Simulation summary

Calculations on heavily doped β-Ga<sub>2</sub>O<sub>3</sub> (C2/m) in which W occupies 2.5% of the Ga positions (N_W = 9.5×10²⁰ cm⁻³) (neutral impurity under periodic boundary conditions, site surrounded by 6 O, cell held at the undoped r2SCAN lattice, without spin-orbit coupling) with r2SCAN (remark: not checked against measurements; dopant states pin the Fermi level, so the carrier count is an estimate) yield a mean energy of the majority-spin W d level in the conduction band (above the valence band edge) of 3.40 eV, a bottom of the majority-spin W d level in the conduction band (above the valence band edge) of 3.36 eV, a top of the majority-spin W d level in the conduction band (above the valence band edge) of 3.45 eV, a filling of the majority-spin W d level in the conduction band of 96 % and a share on W of the majority-spin W d level in the conduction band of 77 %. With LAK on r²SCAN geometries, we obtain for rhombohedral InGaZnO<sub>4</sub> (R3m) with W substituting for 25% of the In (3.1×10²¹ dopants per cm³) (Ga and Zn ordered into separate layers, periodic impurities in the neutral charge state, lattice vectors from r2SCAN before doping, SOC off) (remark: not checked against measurements; dopant states pin the Fermi level, so the carrier count is an estimate) a mean energy of the majority-spin W d level in the conduction band (above the valence band edge) of 2.58 eV, a bottom of the majority-spin W d level in the conduction band (above the valence band edge) of 2.01 eV, a top of the majority-spin W d level in the conduction band (above the valence band edge) of 2.83 eV, a filling of the majority-spin W d level in the conduction band of 95 % and a share on W of the majority-spin W d level in the conduction band of 77 %.